Calculated properties

the gas-phase reaction Fe(CO)4(CNMe) → Fe(CO)3(CNMe) + CO, CNMe: methyl isocyanide by a collision-limit estimate on r2SCAN-D4//PBE0-D3(BJ) (remark: not checked against measurements; a ground state's spin is unsure) → maximum possible log10 k∞ at 200 °C, k∞ in s⁻¹ -0.5, maximum possible log10 k∞ at 300 °C, k∞ in s⁻¹ 3.1, maximum possible log10 k∞ at 400 °C, k∞ in s⁻¹ 5.5
gaseous CF3OCF3, name: bis(trifluoromethyl) ether by binary-encounter-Bethe (BEB) theory on G0W0 levels//ωB97X-D3(BJ) (remark: not checked against measurements) → electron-impact total ionization cross section (TICS) at 15 eV 0.0153 Å², electron-impact total ionization cross section (TICS) at 20 eV 0.908 Å², electron-impact total ionization cross section (TICS) at 30 eV 4.00 Å², electron-impact total ionization cross section (TICS) at 50 eV 7.93 Å², electron-impact total ionization cross section (TICS) at 70 eV 9.77 Å², electron-impact total ionization cross section (TICS) at 100 eV 10.8 Å²
fcc Ir(111)/TaN(111)/fcc Ir(111) junction with 7 atomic layers of N-terminated rock-salt TaN, listed from the bottom up, matched at 4:3:4 surface cells, strained by up to 0.7%, each crystal's close-packed rows turned from the last one's by 30° then 30°, the two leads aligned by DFT (PBEsol) (remark: the same calculation in r2SCAN missed its lab check; an idealized interface; a layer is distorted or partly rebuilt; counted to the lower form of the bare face) → work of adhesion of the interface between the lower Ir and the TaN layer 1.73 J m-2, adhesion energy between the TaN and the upper Ir 1.73 J m-2
the gas-phase ligand exchange MoOCl3 + SiH2Cl2 → MoH(O)Cl2 + SiHCl3 by ωB97X-D3(BJ) → distance between the newly bonded Mo and H atoms in the first product 1.66 angstrom, MBO of the newly formed Mo–H bond in product 1 0.95, first product's Hirshfeld charge on molybdenum 0.72 e, new Si–Cl bond length in the second product 2.03 angstrom, Mayer bond order (MBO) of the newly formed Si–Cl bond in the second product 1.22, Hirshfeld (stockholder) charge on the second product's Si atom 0.35 e
HfO2 in the polar orthorhombic (Pca2₁) phase with anion-site N (3.12%) and compensating vacancies on 1.56% of the O sites, clamped to the polar phase's (001) plane at 0% biaxial strain, in its own lowest orientation, Hf32O61N2 cell by r2SCAN meta-GGA (remark: not checked against measurements) → energy difference from the polar Pca2_1 film, E − E_film(Pca2_1) 0.0 meV per formula unit
wurtzite AlN with 4.17% Li and 4.17% P on the cation sublattice, stress-free, one quasi-random Al44Li2P2N48 cell, lowest unconstrained path found for polarization reversal in 48 formula units by HSE06 on r2SCAN+rVV10 geometries → calculated Eg (at the transition state) 4.2 eV
Al-Li compound Al3Li (space group Pm-3m), Cl at a vacancy of Al near Al on Li's site by r2SCAN meta-GGA → ΔV_rel, 216-site supercell 13.0 Å³, separation between the defect atom and its nearest Li neighbour 2.33 angstrom, net atomic charge of the Cl defect atom from Bader analysis -1.06 e
bixbyite In2O3 (space group Ia-3), Os_In center, charge +3, spin 1, on the In site with 6 O at a mean 2.19 Å, about C2 symmetry, nucleus: In with 6 O at 2.10 to 2.38 Å, 3.92 Å from the atom with the most spin, mean of 2 alike by r2SCAN on HSE06 geometries (remark: the isotropic part lacks core polarization) → A_iso(¹¹⁵In) 6.19 MHz, axial component of the ¹¹⁵In hyperfine tensor, (A∥ − a_iso)/2 0.45 MHz
Hf on Ru's site in amorphous Ru50Zr50, mean over sites by PBEsol on r2SCAN geometries (remark: not checked against measurements; a learned potential made the glass) → substitutional formation energy referenced to bulk Hf and bulk Ru 0.66 eV
(101) surface of α-cristobalite SiO2 with 4.9 Q³ silanols/nm², band of the O-H stretch of hydrogen-bonded OH bonded to Si (the higher in wavenumber of 2 such; one mode per cell) at the reacting site before the step In-O-H* + HfCl4 → In-O-HfCl3* + HCl (earlier: InMe3 binds at O-H and loses Me as CH4, then H2O replaces the grafted group's Me with OH, releasing CH4 (twice)), 1.6 nm² cell by rev-vdW-DF2 → d_avg of the bonds involved in the stretching mode 0.993 angstrom
Ru(0001)-(2×2) with 0.25 ML of O in hcp sites, O atom (bonded to N) of intact adsorbed Co(CO)3(NO), coverage 0.99 per nm² by RPBE ΔSCF on r2SCAN+rVV10 geometries (remark: its lab check passed, but had no case like this) → O 1s binding energy (referenced to the Fermi level, calibrated to one measured line) 532.59 eV
hydroxyl-terminated hexagonal La2O3(0001) with a surface OH density of 10.0 nm⁻², reaction O-AlCl2* + H2O → O-AlCl(OH)* + HCl (co-reactant's ligand exchange; following O-H* + AlCl3 → O-AlCl2* + HCl; the grafted Al is bonded to one O and one OH of the surface), 1.20 nm² cell by r2SCAN+rVV10 → ΔZPE_ads before reaction 0.08 eV
monoclinic HfO2 (space group P21/c), In on Hf's site next to Ta on Hf's site, charge +1, spin 1/2, about C1 symmetry, nucleus: In with 7 O at 2.11 to 2.37 Å, part of the defect, 2.2 Å from the atom with the most spin by r2SCAN on HSE06 geometries → indium-115 quadrupole coupling constant eQV_zz/h 98.1 MHz, atomic spin population (Voronoi partitioning) -0.004 electrons
W replacing Ru at the coincidence heterointerface of RuAl(110) and the Ta-terminated (0001) face of WC-prototype TaN, substituting on the most open Ru site, one solute atom per 1.51 nm², matched at 6:10 surface cells, rotated by 24.7°, TaN strained by 1.6% and -0.5% by r2SCAN meta-GGA (remark: not checked against measurements; an idealized interface, with no sites tried inside the TaN) → segregation energy from substitutional solution in the RuAl bulk (negative when the solute is bound) 0.32 eV
interstitial H in amorphous Ga2O3, 180-atom sample no. 8 by r2SCAN + transition-state theory (remark: a learned potential made the glass; not checked against measurements) → ratio of proton to deuteron diffusion coefficients at 100 °C 1.0, ratio of proton to deuteron diffusion coefficients at 200 °C 1.1, ratio of proton to deuteron diffusion coefficients at 300 °C 1.1, ratio of proton to deuteron diffusion coefficients at 400 °C 1.1
titanium silicide (TiSi) (space group Pnma), vacancy-mediated migration of gold, on Ti's site, paired with a vacancy of Ti, axes b < c < a by PBEsol on r2SCAN geometries (remark: not checked against measurements; activation energies built on it missed their lab check) → activation energy for migration in the [010] direction 3.27 eV, upper bound on the 3D migration barrier 3.79 eV, highest saddle-point energy for solute jumps, relative to the most stable solute–vacancy pair 0.84 eV
the reaction SiCl3OH* → SiCl3* + OH* on Mo/Si-terminated tetragonal MoSi2(110) by RPBE//rev-vdW-DF2 → activation energy from the adsorbed reactant 0.81 eV, ETS relative to the gas-phase reactant 0.51 eV
otherwise H-covered Si(001)-2×1, with one Ga atom just under the site, reaction B2H6(g) → BH3* + BH3(g) (dissociative adsorption) at the two atoms of one dimer (bare Si and bare Si), 2.36 nm² cell by HSE06-D3(BJ)//r2SCAN+rVV10 (remark: r2SCAN+rVV10 missed its lab check on barriers; a lower path may exist; no saddle was found; the path ends above the lowest product, and the step's own rise may be far lower) → overall reaction barrier, maximum energy rise from any state to a subsequent state, including product desorption 1.66 eV
the aqueous conversion of [Cd(C5H7O2)(OH)(H2O)2] (distorted trigonal bipyramidal, singlet, ligand bound by 2 carbonyl O) to [Cd(C5H7O2)(OH)(H2O)] (tetrahedral, singlet, ligand bound by 2 carbonyl O), balanced by liquid water; ligand, in any protonation state: acetylacetonate by ωB97M-V/SMD//B3LYP-D4 with no outer waters (remark: not checked against measurements) → standard Gibbs energy change (ΔG°, 25 °C) -0.5 kJ mol⁻¹
Hf(NH3)Br* → Hf(NH2)Br* + H* on Hf/N-terminated HfN(100) by RPBE//rev-vdW-DF2 (remark: the barrier may be too low, as DFT didn't follow the whole path) → activation energy from the adsorbed reactant 0.43 eV
Al-Lu compound Al2Lu (space group Fd-3m), V_Lu–C_i complex by r2SCAN meta-GGA (remark: not checked against measurements; a host atom left its site as it relaxed) → formation energy above that of the most favorable C site, at the Al-rich extreme where the formation energy of a native defect falls to zero 0.43 eV, formation energy above that of the most favorable C site, at the Lu-rich extreme where the formation energy of a native defect falls to zero 2.75 eV, formation energy above that of the most favorable C site, for chemical potentials at the middle of their allowed range 1.59 eV
single Co adatom on Cu(100) with Bi in a quarter of its top layer by transition-state theory on r2SCAN+rVV10 (remark: not checked against measurements; the adatom is metastable, as it's lower once it enters or rearranges the surface; the added element's arrangement is assumed; the prefactor is assumed, and may be tenfold off; only a scale, as the barrier is under 3 kT) → kex per path, adatom ↔ surface atom (T = 250 °C) 3.6e+11 s⁻¹, kex per path, adatom ↔ surface atom (T = 400 °C) 5.9e+11 s⁻¹
C_i near the interface of nitrided SiO2 with polar-face 4H-SiC, 5.5 Å into the amorphous SiO2 from interface 1, the Si face, (0001), of 4H-SiC against nitrided SiO2, bonded to 1 O + 1 Si at charge +2, bonded to 1 O + 2 Si at charge -1 by HSE06 hybrid DFT (remark: one site in one model; the defect moves or rebonds away from this site) → net spin moment of the cell at charge -1 1 μB, shortest bond distance from the C atom, to a neighbouring O, charge state -1 1.345 angstrom, IAO charge of the C atom, charge state -1 -0.46 e, peak single-atom spin from Hirshfeld population analysis, on C, in the -1 charge state 0.51 μB
monoclinic ZrO2 (space group P21/c), F_i–Y_Zr complex, charge -2, atom: O with 2 Zr at 2.01 to 2.11 Å, 1 Y at 2.27 Å, 1 F at 2.35 Å and 1 O at 2.44 Å, 2.3 Å from the defect by HSE06 ΔSCF on r2SCAN geometries (remark: such values missed their lab check) → O 1s BE shift referenced to the same crystallographic site in the pristine host -0.96 eV, O 1s core-level shift with respect to the site-averaged pristine bulk value -1.21 eV
2H-AlN, Zr_Al–Ti_Al complex, charge +1, spin 1/2, about Cs symmetry, nucleus: Al with 4 N at 1.87 to 1.90 Å, 3.16 Å from the atom with the most spin, mean of 2 alike by r2SCAN on HSE06 geometries (remark: the isotropic part lacks core polarization) → ²⁷Al Fermi contact coupling A_iso 10.1 MHz, ²⁷Al dipolar hyperfine coupling b (A∥ = a_iso + 2b) 0.82 MHz
bilayer of GaSe-type Ga2SSe (S-Ga-Ga-Se from the bottom) on SnS2 midway between AbC AbbA and AbC BccB stacking, sites lettered from the bottom, anions in capitals, strained to a common lattice by optB86b-vdW (remark: not checked against measurements; sensitive to the choice of valence shells) → energy relative to AbC AbbA stacking 18.36 meV per unit cell, distance from the top atomic plane of the lower layer to the bottom atomic plane of the upper layer 3.157 angstrom
H_i defect in amorphous In-Hf-Zn oxide, cation ratio In:Hf:Zn = 3:1:2, 145-atom sample no. 2, Fermi level at the conduction band minimum, against ½H2 by r2SCAN meta-GGA (remark: a learned potential made the glass; not checked against measurements) → lowest defect formation energy over all sites, charge state +1 -0.90 eV, defect formation energy at the lowest-energy site (q = -1, only the hydride counted for q = -1) 0.80 eV
gaseous Co(NH2)(iPr-amd), name: amido(N,N'-diisopropylacetamidinato)cobalt by G0W0@ωB97X-D3(BJ)//ωB97X-D3(BJ) (remark: not checked against measurements) → binding energy of occupied level 49, counted from the highest, with levels of like energy grouped 26.7 eV, binding energy of occupied level 50, counted from the highest, with levels of like energy grouped 28.9 eV
amorphous Al2O3 on amorphous In3GaZn2O8, Al atom (bonded to 4 O at 1.73 to 1.85 Å; 2.1 Å from the defect's centre; 5.1 Å into the amorphous Al2O3 from the interface) at an O vacancy (charge +2; 5.2 Å into the amorphous Al2O3 from the interface) in a stack by HSE06 ΔSCF (remark: atoms' shifts narrowly missed their lab check; one small model of the interface; includes a wider rearrangement of the stack; the frozen core made Al's shifts 12% off in test molecules; not converged with the cell's size) → ΔEB(Al 2p) referenced to the average line position inside the a-Al2O3 layer without the defect 0.64 eV
post-reaction complex of the silylation MoI4 + Si2H6 → Mo(SiH3)I3 + SiH3I in the gas phase, triplet by ωB97X-D3(BJ) → interatomic distance R(Mo-I) for the bond cleaved during the reaction 2.98 angstrom, Mo–I Mayer BO (bond cleaved in the reaction) 0.35, Si···Si separation for the bond broken by the reaction 6.19 angstrom, MBO(Si–Si), bond broken by the reaction 0.00, Mo-Si bond distance (bond that forms during the reaction) 2.48 angstrom, Mo-Si MBO (bond formed on reaction) 0.94
Si (space group Fd-3m), K_i at the undissociated 60° dislocation core, Burgers vector 1/2⟨110⟩, line along ⟨110⟩, glide plane (111), core structure: glide set, with a 5/7 ring and its core atoms paired along the line, one defect per 15.4 Å of line by dielectric-dependent r2SCAN hybrid on r2SCAN geometries (remark: the same calculation in r2SCAN missed its lab check) → defect–dislocation binding energy for q = +1, positive for attraction 4.52 eV
gaseous CoF(CO)2, name: dicarbonylfluorocobalt by binary-encounter-Bethe (BEB) theory on G0W0 levels//ωB97X-D3(BJ) (remark: not checked against measurements) → electron-impact total ionization cross section (TICS) at 10 eV 0.0712 Å², electron-impact total ionization cross section (TICS) at 12 eV 0.347 Å², electron-impact total ionization cross section (TICS) at 15 eV 1.04 Å², electron-impact total ionization cross section (TICS) at 20 eV 2.66 Å², electron-impact total ionization cross section (TICS) at 30 eV 5.83 Å², electron-impact total ionization cross section (TICS) at 50 eV 9.09 Å²